Calculated properties

r2SCAN meta-GGA run on initially clean Mo(100) with 1.3 S atoms added per nm², recoil ejection of Mo from the surface, Mo pushed directly away from the surface along its normal, 9 Mo-Mo and 1 Mo-S bonds holding it, 1.42 Å beneath the uppermost atom, 0.79 nm² cell at 0 K (remark: this method missed its lab check on differences between elements' cohesive energies; r2SCAN probably overstates the slab's magnetism) finished: energy to remove a neutral Mo atom to infinity without relaxation = 6.60 eV
ωB97X-D3(BJ) run on homogeneous gas-phase protolytic reaction between Ga(C2H5)2Cl and HCl producing Ga(C2H5)Cl2 and C2H6 finished: Δ_rS(298 K, 1 bar) = 10.6 J/(mol K), change in zero-point energy on reaction = 11.9 kJ/mol